Computed values

N1 W2 (P6_3/mmc); r²SCAN; resistivity ρ at 300 K: 22.9 μΩ cm [expt.: N1 W2 (β, Fm-3m): resistivity 71 μΩ cm (298 K)]
In1 O1 Sc3 (Pmmm); PBEsol; resistivity ρ at 300 K: 27.4 μΩ cm
Mg1 Ni4 Zr1 (F-43m); r²SCAN; resistivity ρ at 300 K: 23.2 μΩ cm
Hf2InC MAX phase (P6_3/mmc); PBEsol; resistivity ρ at 300 K: 12.0 μΩ cm [expt.: resistivity 55 μΩ cm (211 MAX phase, 300 K)]